Relaxed structures from a DFT study of these cases, among others:
- the reaction HF(g) → HF(surface, split or whole) on a rearranged form of fluorinated rutile TiO2(110), with terminal F and bridging F, after adsorbing 0.9 HF per nm²
- the removal of one surface atom as TiF4(g) on a rearranged form of fluorinated rutile TiO2(110), with terminal F and bridging F, after adsorbing 0.9 HF per nm²
- the reaction HF(g) → HF(surface, split or whole) on a rearranged form of fluorinated rutile TiO2(110), with terminal F and bridging F, after adsorbing 1.7 HF per nm²
- the removal of one surface atom as TiF4(g) on a rearranged form of fluorinated rutile TiO2(110), with terminal F and bridging F, after adsorbing 1.7 HF per nm²
- the removal of one surface atom as H2O(g) on a rearranged form of fluorinated rutile TiO2(110), with terminal F and bridging F, after adsorbing 1.7 HF per nm²
- the reaction HF(g) → HF(surface, split or whole) on a rearranged form of fluorinated rutile TiO2(110), with terminal F and bridging F, after adsorbing 3.5 HF per nm²
- the removal of one surface atom as TiF4(g) on a rearranged form of fluorinated rutile TiO2(110), with terminal F and bridging F, after adsorbing 3.5 HF per nm²
- the removal of one surface atom as H2O(g) on a rearranged form of fluorinated rutile TiO2(110), with terminal F and bridging F, after adsorbing 3.5 HF per nm²

They can include metastable forms and reference structures, such as a clean host or a free molecule. Learned potentials proposed many of the starting structures, and made any amorphous part.

The surface at one coverage (F20H20O72Ti36), relaxed in r2SCAN+rVV10 with the first 54 atoms held:
148
Lattice="10.9719 0 0 3.3121 10.4601 0 0 0 30" pbc="T T F"
H 0.694 0.504 2
H 3.074 2.247 2
H 5.455 3.991 2
H 7.835 5.734 2
H 10.216 7.477 2
H 12.597 9.221 2
H 6.2 1.511 2.433
O 2.484 1.582 2.391
O 4.865 3.325 2.391
H 8.581 3.255 2.433
H 10.962 4.998 2.433
O 7.245 5.068 2.391
H 2.371 6.741 2.433
O 9.626 6.812 2.391
H 4.751 8.485 2.433
O 12.007 8.555 2.391
H 7.132 10.228 2.433
O 3.415 10.299 2.391
O 6.676 0.872 3.001
O 9.057 2.615 3.001
O 11.438 4.358 3.001
O 2.846 6.102 3.001
O 5.227 7.845 3.001
O 7.608 9.588 3.001
Ti 0 0 4.27
Ti 5.486 0 4.27
O 9.032 0.152 4.27
O 4.321 1.591 4.27
Ti 2.381 1.743 4.27
Ti 7.867 1.743 4.27
O 11.413 1.895 4.27
O 6.701 3.335 4.27
Ti 4.761 3.487 4.27
Ti 10.247 3.487 4.27
O 2.821 3.639 4.27
O 9.082 5.078 4.27
Ti 1.656 5.23 4.27
Ti 7.142 5.23 4.27
O 5.202 5.382 4.27
O 11.463 6.821 4.27
Ti 4.037 6.973 4.27
Ti 9.523 6.973 4.27
O 7.583 7.125 4.27
O 2.871 8.565 4.27
Ti 6.417 8.717 4.27
Ti 11.903 8.717 4.27
O 9.963 8.869 4.27
O 5.252 10.308 4.27
O 6.676 0.872 5.538
O 9.057 2.615 5.538
O 11.438 4.358 5.538
O 2.846 6.102 5.538
O 5.227 7.845 5.538
O 7.608 9.588 5.538
O 0.03 0.001 6.299
O 2.397 1.716 6.293
O 4.801 3.466 6.281
O 7.18 5.219 6.292
O 9.54 6.955 6.305
O 11.928 8.696 6.304
O 8.631 0.708 7.518
Ti 1.285 0.876 7.48
O 11.012 2.448 7.54
Ti 9.082 2.596 7.548
O 2.408 4.181 7.478
O 4.798 5.94 7.526
Ti 8.302 6.059 7.487
O 11.881 6.243 7.518
O 7.206 7.689 7.498
Ti 10.71 7.78 7.541
O 3.303 7.983 7.54
O 9.561 9.428 7.518
Ti 7.628 9.572 7.531
Ti 13.114 9.574 7.466
O 5.69 9.742 7.536
Ti 6.686 0.852 7.569
O 4.758 1.007 7.554
Ti 3.644 2.669 7.602
O 7.143 2.745 7.565
Ti 5.93 4.292 7.601
Ti 11.462 4.331 7.584
O 9.514 4.491 7.566
Ti 2.865 6.099 7.584
Ti 5.241 7.808 7.581
O 4.763 3.502 8.779
O 7.155 5.233 8.848
O 11.921 8.724 8.82
O 14.272 10.439 8.841
O 2.396 1.762 8.872
O 9.564 7.002 8.874
O 5.338 7.826 9.438
O 6.697 0.81 9.54
O 9.094 2.552 9.516
O 11.506 4.354 9.52
O 2.79 5.961 9.46
O 7.628 9.554 9.517
H 11.738 9.05 9.716
H 4.784 6.091 10.375
H 4.777 4.534 10.476
Ti 10.969 0.032 10.65
O 9.119 5.061 10.733
Ti 1.798 5.185 10.69
Ti 6.225 8.694 10.699
Ti 8.866 10.337 10.681
Ti 2.396 1.859 10.767
F 6.851 3.341 10.808
Ti 10.175 3.436 10.804
Ti 7.288 5.229 10.758
O 5.197 5.338 10.839
O 7.594 7.089 10.84
Ti 9.522 7.091 10.768
O 5.267 10.274 10.75
O 9.145 0.206 10.947
F 4.273 1.41 10.905
Ti 8.043 1.619 10.919
O 11.442 1.863 10.864
F 11.416 6.65 10.92
F 3.089 8.539 10.898
O 9.866 8.849 10.923
O 2.703 3.616 10.987
F 6.628 0.896 12.041
O 9.073 2.667 12.002
F 11.386 4.358 12.078
F 7.574 9.568 12.053
F 2.751 6.263 12.187
O 5.232 7.886 12.192
F 7.312 5.19 12.708
F 2.318 1.51 12.761
F 9.432 6.783 12.753
Ti 3.259 8.007 12.795
F 3.623 10.001 12.812
H 5.807 7.545 12.908
F 12.571 8.413 13.182
H 10.461 4.612 13.49
H 6.78 9.91 13.527
F 10.891 1.971 13.935
O 9.741 4.588 14.149
F 7.021 7.381 14.074
Ti 1.307 0.938 14.342
H 9.534 3.654 14.289
Ti 8.318 6.099 14.261
O 6.16 9.993 14.279
F 3.892 7.598 14.375
H 6.139 9.14 14.733
F 7.488 4.996 15.339
F 2.127 2.011 15.436
F 9.271 7.025 15.393
F 3.876 10.27 15.464

The surface at one coverage (F20H20O72Ti36), relaxed in r2SCAN+rVV10 with the first 54 atoms held:
148
Lattice="10.9719 0 0 3.3121 10.4601 0 0 0 30" pbc="T T F"
H 0.694 0.504 2
H 3.074 2.247 2
H 5.455 3.991 2
H 7.835 5.734 2
H 10.216 7.477 2
H 12.597 9.221 2
H 6.2 1.511 2.433
O 2.484 1.582 2.391
O 4.865 3.325 2.391
H 8.581 3.255 2.433
H 10.962 4.998 2.433
O 7.245 5.068 2.391
H 2.371 6.741 2.433
O 9.626 6.812 2.391
H 4.751 8.485 2.433
O 12.007 8.555 2.391
H 7.132 10.228 2.433
O 3.415 10.299 2.391
O 6.676 0.872 3.001
O 9.057 2.615 3.001
O 11.438 4.358 3.001
O 2.846 6.102 3.001
O 5.227 7.845 3.001
O 7.608 9.588 3.001
Ti 0 0 4.27
Ti 5.486 0 4.27
O 9.032 0.152 4.27
O 4.321 1.591 4.27
Ti 2.381 1.743 4.27
Ti 7.867 1.743 4.27
O 11.413 1.895 4.27
O 6.701 3.335 4.27
Ti 4.761 3.487 4.27
Ti 10.247 3.487 4.27
O 2.821 3.639 4.27
O 9.082 5.078 4.27
Ti 1.656 5.23 4.27
Ti 7.142 5.23 4.27
O 5.202 5.382 4.27
O 11.463 6.821 4.27
Ti 4.037 6.973 4.27
Ti 9.523 6.973 4.27
O 7.583 7.125 4.27
O 2.871 8.565 4.27
Ti 6.417 8.717 4.27
Ti 11.903 8.717 4.27
O 9.963 8.869 4.27
O 5.252 10.308 4.27
O 6.676 0.872 5.538
O 9.057 2.615 5.538
O 11.438 4.358 5.538
O 2.846 6.102 5.538
O 5.227 7.845 5.538
O 7.608 9.588 5.538
O 0.028 0.001 6.301
O 2.389 1.728 6.293
O 4.792 3.486 6.291
O 7.172 5.235 6.311
O 9.52 6.956 6.297
O 11.938 8.697 6.296
O 8.629 0.717 7.521
Ti 1.258 0.911 7.486
O 4.728 1.008 7.501
O 11.033 2.464 7.517
O 7.142 2.755 7.54
O 2.414 4.205 7.53
Ti 11.453 4.351 7.525
O 9.529 4.521 7.519
O 4.8 5.95 7.54
Ti 8.316 6.031 7.514
O 11.901 6.252 7.532
Ti 5.269 7.814 7.538
Ti 10.684 7.837 7.493
O 3.299 7.989 7.546
O 9.543 9.412 7.486
Ti 7.611 9.604 7.543
Ti 13.136 9.572 7.493
Ti 6.705 0.873 7.582
Ti 9.067 2.589 7.598
Ti 3.668 2.657 7.59
Ti 5.936 4.311 7.643
Ti 2.851 6.102 7.571
O 7.172 7.68 7.553
O 5.666 9.723 7.55
O 4.778 3.487 8.799
O 9.581 6.988 8.848
O 11.898 8.747 8.808
O 10.937 0.002 8.856
O 2.407 1.739 8.867
O 7.17 5.187 8.906
O 6.579 0.802 9.44
O 9.152 2.686 9.457
O 11.456 4.357 9.513
O 2.874 6.059 9.53
O 5.226 7.809 9.519
O 7.616 9.597 9.496
H 11.627 9.103 9.67
H 4.847 4.559 10.456
Ti 8.926 10.418 10.634
Ti 10.905 0.091 10.695
Ti 10.123 3.439 10.708
Ti 1.739 5.107 10.683
Ti 9.593 7.137 10.718
Ti 2.387 1.838 10.757
O 11.437 1.902 10.786
O 9.1 5.073 10.823
F 11.458 6.688 10.849
O 7.644 7.147 10.771
Ti 6.315 8.814 10.784
O 5.222 10.279 10.771
F 9.108 0.214 10.946
F 4.266 1.425 10.9
O 2.708 3.607 10.929
O 5.248 5.344 10.883
Ti 7.275 5.364 10.858
Ti 4.167 6.971 10.876
F 3.008 8.578 10.857
O 9.914 8.892 10.852
F 6.938 3.346 11.4
F 11.435 4.438 12.041
F 2.811 6.152 12.025
O 5.264 7.814 12.002
F 7.57 9.568 12.015
F 6.451 0.85 12.204
O 9.314 2.706 12.274
F 0.101 0.085 12.697
F 2.308 1.511 12.743
Ti 7.736 2.198 12.717
F 9.546 6.97 12.695
F 7.367 5.525 12.815
H 5.084 8.845 13.413
H 10.499 4.743 13.486
H 11.316 10.158 13.672
O 8.359 0.576 13.848
F 11.382 2.584 14.137
F 7.282 7.809 14.147
O 5.24 9.49 14.134
Ti 1.099 0.942 14.203
F 7.316 3.08 14.158
O 9.834 4.892 14.183
H 9.211 0.482 14.341
Ti 8.471 6.481 14.298
H 6.096 9.24 14.512
H 9.769 4.08 14.695
F 10.627 0.36 15.154
F 9.601 7.413 15.272
F 2.285 1.165 15.473
F 7.705 5.505 15.537
